Task: estimate the hybrid DFT (HSE06) result for the (0001) facet of apatite-type La$_3$Ba$_2$Si$_3$O$_{12}$F (half a layer of Ba termination above 3 O, La$_3$Si$_3$O$_6$F, 3 O, 2 Ba and 3 O, from the bulk band edges).
Answer: ionization energy 6.46 eV

Q: What does hybrid DFT (HSE06) give for the (001) facet of calcium pyrovanadate (space group P-1) (O termination above O and O, from the bulk band edges)?
A: The ionization energy is 9.34 eV.

Q: What does hybrid DFT (HSE06) give for the (110) facet of SnHgAg$_2$Se$_3$S (space group Cm) (half a layer of Hg termination above Se, from the bulk band edges)?
A: The ionization energy is 5.68 eV.

Task: estimate the hybrid DFT (HSE06) result for the (111) facet of barium hexatitanate (space group P-1) (O termination above 2 O and Ti, from the bulk band edges).
Answer: ionization energy 7.84 eV

Q: What does DFT (r2SCAN) give for the (001) surface of LiMgInMo3O12 (space group P-1) (ending in 3 O over In, from the bulk band edges)?
A: The ionization energy is 8.05 eV.

Q: What does hybrid DFT (HSE06) give for the (010) surface of Sb2O3 (space group Pccn) (ending in O over Sb, from the bulk band edges)?
A: The ionization energy is 6.47 eV.

Q: What does r²SCAN+rVV10 give for the (010) facet of TeSO$_5$ (space group P-1) (half a layer of O termination above half a layer of O, half a layer of O and O, from the bulk band edges)?
A: The ionization energy is 8.57 eV.

Q: What does r²SCAN+rVV10 give for the (11-3) facet of ordered Mg$_{0.5}$Zn$_{0.5}$Se (space group Cm) (MgZnSe$_2$ termination above MgZnSe$_2$, from the bulk band edges)?
A: The ionization energy is 6.25 eV.

Q: What does DFT (r2SCAN) give for the (100) surface of Ge7Si9 (space group Pm) (ending in Ge2Si2 over Ge2Si2, Ge2Si2 and GeSi3, from the bulk band edges)?
A: The ionization energy is 4.80 eV.

Q: What does hybrid DFT (HSE06) give for the (101) facet of MnBiS$_2$Cl (space group Pnma) (Cl termination above S, from the bulk band edges)?
A: The ionization energy is 6.52 eV.

Task: estimate the DFT (r2SCAN) result for the (101) facet of ZnMgSi$_2$P$_4$ (space group I-4) (half a layer of P termination above Zn, from the bulk band edges).
Answer: ionization energy 6.06 eV

Task: estimate the r²SCAN+U result for the (0001) face of rhombohedral MnO3W (space group R-3, No. 148) (outermost layer Mn, subsurface 3 O, from the bulk band edges).
Answer: ionization energy 3.58 eV

Task: estimate the hybrid DFT (HSE06) result for the (102) facet of GaAg$_2$BS$_4$ (space group I-4) (2 S termination above Ag$_2$GaBS, from the bulk band edges).
Answer: ionization energy 6.43 eV

Task: estimate the DFT (r2SCAN) result for the (110) facet of SnPtO$_4$ (space group I4$_1$md) (2 O termination above PtSn, from the bulk band edges).
Answer: ionization energy 7.06 eV

Task: estimate the r²SCAN+U+rVV10 result for the (010) facet of C$_3$H$_9$F$_6$N$_3$O$_2$V$_2$ (space group P222$_1$) (2 H termination above HC$_2$ (out of H$_4$C$_2$), half a layer of H, half a layer of N, half a layer of H, 2 N, 3 H (out of H$_4$C$_2$), 2 F, C and 2 F, from the bulk band edges).
Answer: ionization energy 3.99 eV

Q: What does hybrid DFT (HSE06) give for the (100) facet of CaGeSiO$_5$ (space group C2/c) (O termination above O and CaGeSiO, from the bulk band edges)?
A: The ionization energy is 8.12 eV.

Q: What does DFT (r2SCAN) give for the (01-11) facet of TiZr$_2$Ba$_3$O$_9$ (space group P-3m1) (Zr$_2$TiO$_6$ termination above Ba$_3$O$_3$, from the bulk band edges)?
A: The ionization energy is 6.10 eV.

Task: estimate the r²SCAN+U result for the (001) facet of Co$_5$Sr$_6$O$_{15}$ (space group C2) (2 O termination above Sr, from the bulk band edges).
Answer: ionization energy 4.87 eV

Q: What does DFT (r2SCAN) give for the (100) facet of RhInO$_3$ perovskite (2 O termination above InO, from the bulk band edges)?
A: The ionization energy is 5.01 eV.

Task: estimate the hybrid DFT (HSE06) result for the (001) facet of modified spinel magnesium orthosilicate (half a layer of Mg$_4$O$_4$ termination above 2 O, from the bulk band edges).
Answer: ionization energy 8.16 eV

Q: What does hybrid DFT (HSE06) give for the (201) facet of VTiMnSe$_2$S$_2$ (space group Cm) (half a layer of Mn termination above S, from the bulk band edges)?
A: The ionization energy is 5.02 eV.

Q: What does r²SCAN+U give for the (10-11) surface of Sr3YFeO6 (space group R-3c) (ending in half a plane of Fe over O, from the bulk band edges)?
A: The ionization energy is 4.85 eV.

Task: estimate the DFT (r2SCAN) result for the (001) surface of 6-MnP4 (space group P-1) (ending in P over P and Mn, from the bulk band edges).
Answer: ionization energy 5.51 eV

Q: What does DFT (r2SCAN) give for the (10-11) facet of Mn$_2$CaAs$_2$ (space group P-3m1) (Mn termination above As, from the bulk band edges)?
A: The ionization energy is 3.36 eV.